Computed values

Ag2Pd9Cr in P4/mmm, no. 123 / DFT (PBEsol) (remark: not the ground state) / length of lattice vector a: 3.894 Å / cell length c: 11.64 Å